Nb2Ru3Mo4 in P-3m1 / hybrid DFT (HSE06) / formation energy 0.07 eV per atom
Cs$_{4}$Se$_{2}$TeS$_{3}$ in No. 9, P1 configuration, 62% heteroatomic pairs / hybrid DFT (HSE06) (remark: doubtful: a label or description may not fit the structure that was computed) / formation energy -0.87 eV per atom
VTiHfN$_{4}$ in No. 36 / hybrid DFT (HSE06) / formation energy -1.41 eV per atom
Ni$_{3}$CoSe$_{2}$S$_{2}$ in No. 35 / DFT (PBEsol) / formation energy -0.36 eV per atom
Al$_{2}$Ba$_{3}$O$_{6}$ in No. 139 / DFT-LDA (remark: doubtful: it includes the strain energy of another functional's geometry) / formation energy -3.34 eV per atom [measured: Al2Ba3O6 (Pa-3): formation enthalpy = -3522.5 kJ/mol (298 K)]
TiNbSb in I4mm / RPA@r2SCAN / formation energy -0.40 eV per atom
WCoNi2 in I4/mmm / PET-OMat-S (machine-learned potential) / formation energy -0.07 eV per atom
PNi$_{2}$GaO$_{6}$ in No. 146 / DFT (r2SCAN) / formation energy -1.65 eV per atom
CuCo$_{7}$Ta$_{3}$Mo in No. 156 / PET-OMat-S (machine-learned potential) / formation energy -0.12 eV per atom
NiTa$_{3}$Ge$_{2}$Si$_{2}$ in No. 25 / DFT (PBEsol) / formation energy -0.24 eV per atom
Ga$_{2}$PN in No. 38 / rev-vdW-DF2 / formation energy 0.03 eV per atom
AuSbO$_{2}$ in No. 12 / DFT-LDA (remark: doubtful: it includes the strain energy of another functional's geometry) / formation energy -0.89 eV per atom